* asymmetric-dimer Si<sub>0.5</sub>Ge<sub>0.5</sub>(100)-p(2×2) dosed from the pristine state to 13.1 adsorbed H per nm², 1.23 nm² slab cell: r2SCAN+rVV10 (remark: a rebuilt layer, which a real surface needn't reach; from a provisional projection; one random arrangement of the alloy) mean ICOHP per H-Si bond, added H with 1 Si neighbors -6.09 eV, ICOBI bond index of the H–Si bonds, averaged over added H with Si coordination number 1 0.94